1. Cu(hfac)(cod) adsorbed on Al-terminated θ-CuAl2(001) precovered with 3.8 C2H5 per nm², 1.83 nm² cell, cod: 1,5-cyclooctadiene, hfac: hexafluoroacetylacetonate: rev-vdW-DF2 (remark: the layer rearranges into a higher form than its reference, and a lower one may exist; an adsorbed state may be short-lived; it may split as it lands) shortest bond from adsorbate Cu to surface Al 2.44 Å, shortest bond from adsorbate O to surface Al 1.81 Å, shortest bond from adsorbate C to surface Al 2.22 Å, longest Cu-C bond length within the adsorbate 2.17 Å, longest C-C bond length within the adsorbate 1.55 Å, longest O-C bond length within the adsorbate 1.44 Å